DFT results

At the B3LYP-D4/C-PCM level, TS3 (Ge(SiH3)(OH)2-SiH3 + HF, Ge–Si cleavage path, SiGe cluster model, aq.) (3 further explicit waters, etchant at 1 mol/L, associative path; at this point: 2 H transfers) shows a length of the Ge–Si bond to the leaving group of 4.096 Å and an imaginary frequency magnitude of 918 1/cm.

According to scalar-relativistic CCSD(T), a single gas-phase pair of neutral Te and La atoms (lowest electronic state found, spin-unrestricted) (remark: less sure, as one determinant describes the pair poorly; unlike r2SCAN's) has a net unpaired electron count at an internuclear distance of 1.8 Å of 1.

Experiment gives CdS (P63mc) a defect level below the conduction band of 31.5 meV (for Na, interstitial donor). According to DD-RSH-CAM + a hydrogenic model with r2SCAN's band mass, interstitial Na in wurtzite CdS in P63mc (remark: a lower state may be missing; this method missed its lab check) has a (0/1+) defect level above the top of the valence band of 2.78 eV and a (0/1+) defect level below the bottom of the conduction band of 0.03 eV.

According to ωB97M-V/SMD//B3LYP-D4, the aqueous cleavage of the Ge-O bond of GeH2(GeH3)-OH (a cluster model of germanium) by HF with H3O⁺ (3 further explicit waters, etchant at 1 mol/L, its parts already together, associative path) (remark: this method missed its lab check; rough, as its top isn't a saddle) has a gas-phase electronic component of the free-energy barrier at 25 °C of -78.8 kJ mol⁻¹, a continuum solvation correction ΔΔG_solv to the free-energy barrier at 25 °C of 29.7 kJ mol⁻¹, a ΔZPE‡ at 25 °C of 13.5 kJ mol⁻¹, a thermal enthalpy contribution to ΔG‡ at 25 °C of 2.0 kJ mol⁻¹ and an entropic contribution (−TΔS‡) to the Gibbs free energy of activation at 25 °C of 47.8 kJ mol⁻¹.

According to rev-vdW-DF2, the reaction 3 Al(CH3CH(CH2)CH3)3(g) + Ti(C6H6)2(g) → Al3Ti(s) + 2 C6H6(g) + 9 CH3C(CH2)CH3(g) + 9/2 H2(g) (remark: this method missed its lab check, putting depositions too far uphill) has an electronic reaction energy ΔE_r of 4.74 eV, a Δ_rG at 200 °C, p_i = 1 bar for every gas of -4.48 eV, a Δ_rG at 300 °C, p_i = 1 bar for every gas of -6.13 eV and a Δ_rG at 400 °C, p_i = 1 bar for every gas of -7.79 eV.

According to scalar-relativistic CCSD(T), a single gas-phase pair of neutral S and Zr atoms (lowest electronic state found, relative to the separate atoms) (remark: not checked against measurements) has a V(r = 0.5 Å) of 1215.3 eV, a V(r = 0.6 Å) of 692.9 eV, a V(r = 0.7 Å) of 430.4 eV, a V(r = 0.8 Å) of 279.6 eV, a V(r = 0.9 Å) of 182.5 eV and a V(r = 1 Å) of 118.0 eV.

According to DFT-r2SCAN, an O atom (bonded to 1 In, 1 Ga and 1 Zn; to 2 In, 1 Ga and 1 Zn without the defect; 2.96 Å from the defect) at an O vacancy (charge +2; the missing O was bonded to 1 In and 3 Zn; nearest metals Zn at 1.9 Å, Zn at 2.1 Å, In at 2.6 Å, Zn at 2.9 Å and Ga at 3.3 Å) in amorphous InGaZnO4 generated with a cooling rate of 270 K/ps (remark: not checked against measurements; a learned potential made the glass; includes a lasting rearrangement of the glass; without the cell's charged background, about 0.2 eV higher per unit of positive charge; with the core hole its sign may differ) has an initial-state O 1s core-level binding energy shift relative to the O average in the defect-free film of 0.09 eV and an initial-state contribution to the O 1s binding energy shift, referenced to the same atom with no defect present of -0.05 eV.

At the r2SCAN on r2SCAN+rVV10 geometries level, a surface O atom (bonded to H and Al, and to Al of the adsorbate; 0.1 Å below the adsorbate-free surface's top heavy atom) beside intact adsorbed AlCl3 on a-Al2O3 functionalized with OH at 7.2 groups/nm² (coverage 0.90 per nm²) (remark: one small patch, and a learned potential made the glass; the surface is metastable, as it has a lower form; a bond of the surface opens) shows a Q_Bader of O (ground state) of -1.52 e and a Bader charge on O in the core-hole state, including the charge of the hole of -0.93 e.

According to LAK on r2SCAN geometries, a Zn atom (bonded to 4 O at 1.88 to 2.06 Å) in amorphous In-Zn oxide (In:Zn = 1:1) (defect-free, quenched sample 4) (remark: such values missed their lab check; a learned potential made the glass) has a C_Q (e²qQ/h) of ⁶⁷Zn of -30.9 MHz.

According to DFT-r2SCAN, an O atom (bonded to 2 In and 1 Ga; 3.79 Å from the defect) at an O vacancy holding two H (charge 0; as two H on metals; the missing O was bonded to 2 In and 1 Ga; nearest metals Ga at 1.8 Å, In at 2.1 Å, In at 2.4 Å, Ga at 3.4 Å and Zn at 3.5 Å) in amorphous 3:1:2 indium-gallium-zinc oxide (remark: not checked against measurements; a learned potential made the glass; with the core hole its sign may differ) has an initial-state O 1s core-level binding energy shift relative to the O average in the defect-free film of -0.18 eV and an initial-state contribution to the O 1s binding energy shift, referenced to the same atom with no defect present of -0.06 eV.

According to DFT-r2SCAN, the Cr_Si defect in zinc-blende GeSi (ordered model, neutral, 2 unpaired electrons) has a Cr off-centering distance d_off of 0.00 Å.

At the ωB97X-D3(BJ) level, the transition state of the gas-phase ligand exchange MoBr4 + AlH3 → MoHBr3 + AlH2Br (triplet path) shows a breaking Mo–Br bond length of 2.52 Å, a Mayer bond order of the breaking Mo–Br bond of 0.81, a breaking Al–H bond length of 2.08 Å, a Mayer bond order of the breaking Al–H bond of 0.16, a Mo-H distance (forming bond) of 1.69 Å and a Mayer bond index for the forming Mo-H bond of 0.74.

At the RPBE ΔSCF on r2SCAN+rVV10 geometries level, a surface O atom (bonded to Ir, and to Mo of the adsorbate; 0.8 Å above the adsorbate-free surface's top heavy atom) beside intact adsorbed MoO2Cl2 on (2×2) phase of fcc-site O on Ir(111) at 1/4 ML coverage (coverage 0.98 per nm²) (remark: its lab check passed, but had no case like this; a bond of the surface opens) shows a BE(O 1s) relative to the Fermi edge with single-line experimental calibration of 529.84 eV.

At the r2SCAN + a Boltzmann size-effect model level, Ru2Al3 in I4/mmm ((100) top surface, current in that plane and perpendicular to [010], single crystal with fully diffuse surfaces) (remark: not checked against measurements; its bulk resistivity comes from a calculation that missed its lab check) shows a thin-film resistivity at 295 K and 5 nm thickness of 57.4 micro-ohm cm, a thin-film resistivity at 295 K and 10 nm thickness of 40.1 micro-ohm cm and a thin-film resistivity at 295 K and 20 nm thickness of 30.6 micro-ohm cm.

At the HSE06 at r2SCAN's lattice level, the C_O defect in low quartz (SiO2) (charge +2, C1 symmetry) (remark: further local modes may be missing) shows a bond length r(C–O) in the defect centre of 1.262 Å.

According to DFT-HSE06, w-Al0.67Sc0.33N with 12.5% Ti and 4.17% compensating vacancies on the cation sublattice (stress-free, one quasi-random Al24Sc16Ti6N48 cell) (remark: the same calculation in r2SCAN+rVV10 missed its lab check) has an electromechanical coupling factor kt² of 33.7 %.

According to DFT-r2SCAN, Si at the Σ13 symmetric tilt grain boundary of hcp Ru with boundary plane (31-40) and tilt axis [0001] (substituting for Ru 3.0 Å from the boundary plane, one solute atom per 0.83 nm²) (remark: this method missed its lab check) has an E_seg relative to a substitutional site in bulk Ru (negative if bound) of -0.27 eV.

According to r2SCAN ΔSCF on r2SCAN+rVV10 geometries, an O atom (bonded to C, and to Si and Ti of the surface) of intact adsorbed CF3COOH on bare, unpassivated (001) surface of the C54 polymorph of TiSi2 (coverage 0.64 per nm²) (remark: its lab check passed, but had no case like this; the thin slab distorts; the surface is metastable, as it has a lower form) has a BE(O 1s) relative to the Fermi edge with single-line experimental calibration of 532.34 eV.

At the HSE06 ΔSCF on r2SCAN+rVV10 geometries level, a C atom (in C9H21O3Ti; bonded to 3 H and C; one of 6 alike) of the adsorbed product of the step O-H* + Ti(OiPr)4 → O-Ti(OiPr)3* + iPrOH on hydroxylated monoclinic HfO2(-111), with 2.3 terminal OH and 2.3 bridging OH per nm² (coverage 0.76 per nm²) (remark: not checked against measurements; the product may have lower forms) shows a core-level C 1s binding-energy shift (relative to C bonded to 3 H and C in gaseous Ti(OiPr)4) of -0.43 eV.

At the DFT-r2SCAN level, an O atom (bonded to 4 In; 3.66 Å from the defect) at an O vacancy holding one H (charge +1; as H on metal; the missing O was bonded to 3 In; nearest metals In at 1.6 Å, In at 2.2 Å, In at 2.4 Å, In at 3.1 Å and In at 3.8 Å) in amorphous In2O3 (remark: such values missed their lab check; a learned potential made the glass; includes a lasting rearrangement of the glass) shows a ¹⁷O quadrupole coupling C_Q (eQV_zz/h) of 3.14 MHz and a quadrupole asymmetry parameter η of 0.81.

At the scalar-relativistic r2SCAN level, an isolated pair of neutral Ge and Br atoms (lowest electronic state found, spin-unrestricted) shows an expectation value of the total spin-squared operator S² at r = 0.6 Å of 3.76, an expectation value of the total spin-squared operator S² at r = 0.7 Å of 0.78, an expectation value of the total spin-squared operator S² at r = 0.8 Å of 0.77, an expectation value of the total spin-squared operator S² at r = 0.9 Å of 0.76, an expectation value of the total spin-squared operator S² at r = 1 Å of 0.76 and an expectation value of the total spin-squared operator S² at r = 1.1 Å of 0.76.

At the RPBE//rev-vdW-DF2 level, Ni(CH3C(O)CHC(CH2)O)(acac)* → Ni(acac)* + CH3C(O)CHC(CH2)O* on the Ni(111) surface (acac: acetylacetonate) shows an energy barrier for the surface reaction from the adsorbed initial state of 0.63 eV.

According to DFT-r2SCAN, an O vacancy with added H near the interface of amorphous HfO2 on amorphous In2O3 (2.0 Å into the amorphous HfO2 from interface 1) (remark: one site in one model; a lower structure may be missing; the passivant doesn't stay bonded at the defect; binding against interstitial H probably comes from the glass's unlike sites, not an attraction; not checked against measurements) has a binding energy versus interstitial H 5.4 Å into amorphous HfO2, positive if bound, E_F at the center of the a-In2O3 band gap of 0.70 eV.

According to HSE06//r2SCAN+rVV10, mono-H-terminated Si(100)-(2×1) (one H bonded to each dimer atom) following adsorption of 1.7 HCl per nm² (1.18 nm² cell) (remark: a rebuilt layer, which a real surface needn't reach; r2SCAN+rVV10 missed its lab check on level shifts) has a ΔE_vac vs. the unmodified surface (referenced to the potential deep in the slab) of 0.41 eV.